[the study of doping limits (r2SCAN, against HSE06's band edges)] ZnBeSi2N4 [I-4, no. 82]: n-type doping limit below the conduction-band bottom = 0.57 eV, p-type doping limit above the valence-band top = 2.01 eV, higher doping limit = 2.01 eV